Calculated properties

Formula; System; Functional; Remark; Result
fully H-covered Si(111) (one terminal H per top Si); "surface Si atom (bonded to 2 Si, and to 2 O of the adsorbate; 0.7 Å above the adsorbate-free surface's top heavy atom) beside reacted H2O2 (split into 2 × OH (on Si)), adsorption density 0.87 nm⁻²"; r2SCAN on r2SCAN+rVV10 geometries; other products may be lower; "ground-state Bader charge of Si 1.72 e; Bader charge on Si in the core-hole state, including the charge of the hole 0.94 e"
dried a-SiO2 with strained, exposed Si atoms and 1.4 free OH groups per nm²; "Si atom (in C3H9Si; bonded to 3 C, and to O of the surface) of the adsorbed product of the step O-H* + SiMe3(NMe2) → O-SiMe3* + HNMe2, adsorption density 0.69 nm⁻²"; r2SCAN on r2SCAN+rVV10 geometries; "one small patch, and a learned potential made the glass; the surface is metastable, as it has a lower form; the product may have lower forms"; "ground-state Bader charge of Si 2.91 e; Bader charge on Si in the core-hole state, including the charge of the hole 2.19 e; core-hole-induced increase in the adsorbate's Bader electron count (overestimates CT) 0.18"
clean NiSi(010) (Pnma setting, b the shortest axis); "surface Si atom (bonded to 4 Ni and Si, and to N of the adsorbate; level with the adsorbate-free surface's top heavy atom) beside intact adsorbed NO, adsorption density 0.89 nm⁻²"; r2SCAN on r2SCAN+rVV10 geometries; "the thin slab distorts; the surface is metastable, as it has a lower form; at best metastable, as a reacted form is lower"; "ground-state Bader charge of Si 1.12 e; Bader charge on Si in the core-hole state, including the charge of the hole 0.41 e"
4H-silicon carbide; S substitutional on C, 4H polytype, charge 0, on the C site with 4 Si at 1.88 to 1.90 Å, atom: Si with 3 C at 1.85 Å, 1 S at 2.49 Å and 3 Si at 2.51 to 2.53 Å, 2.5 Å from the defect; r2SCAN; -; "ground-state Bader charge of Si 1.99 e; Δq_Bader(Si) relative to the pristine bulk -0.75 e"
clean Si-Co-Si trilayer-terminated CoSi2(111); "surface Si atom (bonded to 3 Co and 3 Si, and to Co of the adsorbate; 0.1 Å above the adsorbate-free surface's top heavy atom) beside reacted Co2(CO)8 (split into 2 × C4CoO4 (on Co and Si)), adsorption density 0.91 nm⁻²"; r2SCAN on r2SCAN+rVV10 geometries; other products may be lower; "ground-state Bader charge of Si 0.51 e; Bader charge on Si in the core-hole state, including the charge of the hole -0.37 e"
adsorbate-free β-Si3N4(0001); "surface Si atom (bonded to 3 N, and to O of the adsorbate; 0.6 Å below the adsorbate-free surface's top heavy atom) beside adsorbed atomic O, adsorption density 0.67 nm⁻²"; r2SCAN on r2SCAN+rVV10 geometries; "the surface is metastable, as it has a lower form; a bond of the surface opens"; "ground-state Bader charge of Si 3.04 e; Bader charge on Si in the core-hole state, including the charge of the hole 2.81 e"